ordered In0.5Al0.5Sb0.5As0.5 (#25)
functional: TPSS
calculated energy gap: 0.24 eV